Computed values

We ran TASK on an O vacancy with added 2 H near the interface of amorphous HfO2 on monolayer WS2 (1.1 Å into the amorphous HfO2 from interface 1) (remark: one site in one model; one charge is only metastable; the passivant doesn't stay bonded at the defect; the defect moves or rebonds away from this site; the same calculation in HSE06 missed its lab check) and found that its transition level above valence band of monolayer WS2 (+4/+3) is 3.54 eV.